Simulation summary

| Crystal | Symmetry | System | Functional | Remark | Result |
|---|---|---|---|---|---|
| the reaction Si2H6* → 2 SiH3* on Si-terminated PtSi(011) (axes b < a < c) precovered with 3.8 CH3 per nm² | - | 1.58 nm² cell | rev-vdW-DF2 | this method missed its lab check on clean surfaces' barriers | forward activation barrier from the adsorbed reactant 0.66 eV; reverse barrier referenced to the products adsorbed separately 2.07 eV; Ea,app (from the gas-phase reactant) 0.23 eV; difference in gas-referenced transition-state energy between the covered and clean surfaces (covered − clean) 0.03 eV |
| Ba-doped monoclinic HfO2 (P21/c) with Ba on 6.25% of cation sites and charge-compensating vacancies on 3.12% of O sites | - | film constrained in plane to the (111) net of the polar phase, biaxially strained by +2%, own lowest-energy orientation, alloy modeled by one Hf30Ba2O62 SQS | r²SCAN | not checked against measurements; the monoclinic phase is strongly distorted | shortest pseudocubic lattice parameter 5.111 Å; second-longest pseudocubic lattice parameter 5.230 Å; longest pseudocubic lattice constant 5.461 Å |
| Ru | Fm-3m | in hydrostatic tension | RPBE | - | mean stress σm in hydrostatic tension at 0.8% mean normal strain 6.53 GPa; mean stress σm in hydrostatic tension at 2% mean normal strain 14.9 GPa |
| quartz-type germanium dioxide | - | Al–Y complex (Al_Ge–Y_Ge), charge -1, spin 1/2, about C1 symmetry, nucleus: Al with 4 O at 1.72 to 1.81 Å, part of the defect, 1.81 Å from the atom with the most spin | HSE06 | the isotropic part lacks core polarization | isotropic ²⁷Al HFCC -28.4 MHz; axial part b of the aluminum-27 hyperfine interaction (A∥ = A_iso + 2b) 1.33 MHz |
| Au(001)/P4mm-KNbO3(001)/Au(001) junction in short circuit | - | 16-cation-plane film with NbO2 bottom and KO top terminations, fcc Au electrodes matched to the film in-plane lattice, sharp interfaces, single domain, P pointing to the top interface after spontaneously switching from the opposite state, planes counted from the bottom interface | r2SCAN+rVV10 | not checked against measurements | cation–anion polar displacement along the film normal in cation plane 1 0.22 Å; cation–anion polar displacement along the film normal in cation plane 2 0.12 Å; cation–anion polar displacement along the film normal in cation plane 3 0.20 Å; cation–anion polar displacement along the film normal in cation plane 4 0.15 Å; cation–anion polar displacement along the film normal in cation plane 5 0.20 Å; cation–anion polar displacement along the film normal in cation plane 6 0.15 Å |
| third intermediate in the aqueous cleavage of the Si-N bond of Si(OSiH3)3-NHSiH3 (a cluster model of silicon oxynitride) by water (helped by NH3) | - | 3 further explicit waters, etchant at 1 mol/L, associative path; at this point: adduct | ωB97M-V/SMD//B3LYP-D4 | - | Si(central)–N(leaving) Wiberg index 0.39; central Si atomic charge (IAO) 1.83 e; leaving-nitrogen IAO charge -0.94 e |
| a Ga dangling bond (backed by three N) with added H near the interface of SiO2 on the polar faces of GaN | - | 0.6 Å into the GaN from interface 1, the Ga face, (0001), of GaN against SiO2 | HSE06 | one site in one model; a lower structure may be missing; a form with H as a separate proton is probably lower; not checked against measurements | energy required to remove the H atom to a free neutral atom at fixed defect charge 0 3.29 eV; energy gain upon attaching an isolated hydrogen atom with the electron chemical potential at the VBM of GaN 0.36 eV |
| the product complex of the gas-phase ligand exchange TiH2CpCl + SiH4 → TiH3Cp + SiH3Cl | - | singlet | ωB97X-D3(BJ) | - | Mayer bond order of the longer additional Ti-H bond between the two reactants 0.24; sum of Hirshfeld charges on the atoms of the first reactant -0.11 e |
| near-interface V_O for SiO2 on polar 4H-SiC faces, model 3 | - | interface 2, 4H-SiC (000-1) (C face)/amorphous SiO2, d = 4.4 Å into the SiO2, site bonded to 2 Si atoms | TASK | one site in one model; a metastable level in HSE06; the same calculation in HSE06 missed its lab check | +2/+1 trap level above the valence band edge of 4H-SiC 0.04 eV |
| Si(111), with one H on each top Si atom, after 7.8 exchanges per nm² of H for F | - | one impact of a neutral 25 eV Ar atom, incident along the normal, on a line that passes 1.72 Å from F 1.6 Å above the top and 1.72 Å from Si at the top, slab at 0 K, depths below the host's highest atom, negative above it | r2SCAN molecular dynamics | the slab is thin for this impact; one trajectory, not a mean | instantaneous penetration depth of the projectile at 39.3 fs -0.63 Å; instantaneous penetration depth of the projectile at 45.3 fs -0.45 Å; instantaneous penetration depth of the projectile at 109.6 fs -1.46 Å; instantaneous penetration depth of the projectile at 157.6 fs -2.55 Å; instantaneous penetration depth of the projectile at 205.6 fs -3.67 Å; instantaneous penetration depth of the projectile at 253.6 fs -4.83 Å |
| AlN(0001), with three F for every four top Al atoms | - | surface F atom (bonded to Al, and to Si of the adsorbate; 0.1 Å below the adsorbate-free surface's top heavy atom) beside intact adsorbed SiCl4, coverage 1.00 per nm² | r2SCAN ΔSCF on r2SCAN+rVV10 geometries | its lab check passed, but had no case like this; the slab has an unscreened polarization field; the slab's own field lowers the top's lines by roughly 0.55 eV against the substrate's; at best metastable, as a reacted form is lower; a bond of the surface opens | binding energy Eb of the fluorine 1s level with respect to the vacuum level of the surface without adsorbates (calibrated to one measured line) 694.69 eV |
| InAlP2 (P-4m2) doped with beryllium to 6.8×10²⁰ cm⁻³ (6.25% of the aluminum sites) | - | ordered alloy, periodically repeated neutral dopants, lattice constants fixed at the undoped r2SCAN values, no SOC | LAK on r2SCAN geometries | the same calculation in HSE06 missed its lab check | optical effective mass of the undoped host at the same hole concentration in the rigid-band approximation 0.700 m0; ħω_p (unscreened, undoped host in the RBA, equal hole density) 1.16 eV |
| reaction Ni(iPr-amd)* + H* → Ni* + HiPr-amd* on Al-terminated NiAl(100) | - | HiPr-amd: N,N'-diisopropylacetamidine, iPr-amd: N,N'-diisopropylacetamidinate | optB88-vdW//rev-vdW-DF2 | the same calculation in rev-vdW-DF2 missed its lab check | activation barrier from reactants adsorbed at infinite separation 1.46 eV |
| amorphous multicomponent oxide with In, Ga and Zn cations in a mole ratio of 3:2:1 | - | O atom (bonded to 1 In, 1 Ga and 2 Zn; to 1 Ga and 2 Zn without the defect; 3.06 Å from the defect) at an O vacancy holding one H (charge +1; as H on metal; the missing O was bonded to 1 In, 1 Ga and 2 Zn; nearest metals Ga at 1.9 Å, Zn at 2.3 Å, In at 2.5 Å, Zn at 2.6 Å and Ga at 3.2 Å) | r²SCAN | such values missed their lab check; a learned potential made the glass; includes a lasting rearrangement of the glass | ¹⁷O QCC (C_Q) 3.77 MHz; EFG asymmetry parameter η 0.42 |
| O vacancy with 2 added H atoms near the amorphous HfO2/amorphous Al2O3 interface | - | 0.1 angstroms inside the Al2O3 (amorphous) from interface 1 | r²SCAN | one site in one model; a metastable level in HSE06; the passivant doesn't stay bonded at the defect; includes a wider rearrangement of the stack; the same calculation in HSE06 missed its lab check | Et − Ev (+4/+3), a-HfO2 4.10 eV; Et − Ev (+3/+2), a-HfO2 0.56 eV |
| cubic BN (F-43m) containing 5.3×10²¹ cm⁻³ substitutional Ge on B sites (6.25% site fraction) | - | neutral dopants in a periodic supercell, undoped r2SCAN lattice parameters, without SOC | HSE06 on r2SCAN geometries | this method missed its lab check | computed doped-minus-undoped band gap difference using the host-like band edges -0.432 eV |
| hafnon (hafnium silicate) | - | Ar interstitial defect, best-case growth conditions for incorporation, μ_Ar = 0 eV with the elemental standard state as zero | r2SCAN with HSE06 band edges | a lower state may be missing; not checked against measurements | defect formation energy of the +1 charge state for EF at the valence band edge 6.56 eV; defect formation energy of the 0 charge state for EF at the valence band edge 7.88 eV; defect formation energy of the -1 charge state for EF at the valence band edge 14.12 eV; defect formation energy of the -2 charge state for EF at the valence band edge 19.61 eV; defect formation energy at mid-gap 7.88 eV |
| gaseous CrO2Br | - | name: bromodioxochromium | G0W0@ωB97X-D3(BJ)//ωB97X-D3(BJ) | not checked against measurements | binding energy of the occupied level numbered 7 from the HOMO, degenerate sets counted once 13.8 eV; binding energy of the occupied level numbered 8 from the HOMO, degenerate sets counted once 13.9 eV; binding energy of the occupied level numbered 9 from the HOMO, degenerate sets counted once 14.4 eV; binding energy of the occupied level numbered 10 from the HOMO, degenerate sets counted once 14.5 eV; binding energy of the occupied level numbered 11 from the HOMO, degenerate sets counted once 14.6 eV; binding energy of the occupied level numbered 12 from the HOMO, degenerate sets counted once 15.1 eV |
| Ga vacancy near the Al2O3/As-terminated In0.5Ga0.5As(001) interface | - | 2.4 Å into the In0.5Ga0.5As from interface 2, lower As-terminated (001) In0.5Ga0.5As surface against Al2O3, 4 As nearest neighbours | HISS | one site in one model; one charge is only metastable; the defect moves or rebonds away from this site; the same calculation in HSE06 missed its lab check | Fermi level position above the In0.5Ga0.5As VBM where the stable charge state changes between +1 and 0 1.31 eV |
| m-hafnium oxide | - | Al–Ti complex (Al_Hf–Ti_Hf), charge 0, spin 1/2, about C1 symmetry, nucleus: O with 3 Hf at 2.02 to 2.16 Å, 2.97 Å from the atom with the most spin | r2SCAN on HSE06 geometries | a lower, rearranged state exists; in a test radical the isotropic part was over 25% off the all-electron value | ¹⁷O Fermi contact term -4.44 MHz; ¹⁷O dipolar hyperfine coupling T (A∥ = a_iso + 2T) -4.72 MHz |
| adsorbate-free Rh(111) | - | Cl atom (bonded to W, and to Rh of the surface; one of 2 alike) of intact adsorbed WCl5, at a coverage of 1.01/nm² | r2SCAN+rVV10 | includes a rearrangement of the slab; may be in another magnetic state; at best metastable, as a reacted form is lower | d_Cl-W 2.39 Å; chlorine–rhodium bond distance to the surface 2.37 Å; height z (z = 0 at the top heavy atom of the adsorbate-free surface) 2.5 Å |
| one O2 molecule on free-standing monolayer h-BN with a triangular 16-atom hole (ten B and six N) whose 12 rim atoms are replaced by O | - | faces of the relaxed defect differ, and one is labelled the upper face | rev-vdW-DF2 on r2SCAN+rVV10 geometries | r2SCAN+rVV10 missed its lab check on the few such cases measured | physisorption energy on the upper side, negative if bound -0.079 eV |
| reaction Hf(MeCp)* → Hf(cyclo[C(CH2)CHCHCHCH])* + H* on Si-terminated HfSi(210) (axes b < c < a) | - | - | optB88-vdW//rev-vdW-DF2 | the same calculation in rev-vdW-DF2 missed its lab check; the barrier may be too low, as DFT didn't follow the whole path | forward activation barrier from the adsorbed reactant 0.77 eV |
| bare Ni(111) substrate | - | ordered monolayer of the thiol C12H23F3S (R-SH → RS* + ½ H2, R = 12,12,12-trifluorododecyl), areal density 3.85 nm⁻², 1-molecule supercell | optB88-vdW on rev-vdW-DF2 geometries | not checked against measurements | energy change per molecule on reaction of the gas with the uncoated surface (negative if energy is released) -3.00 eV |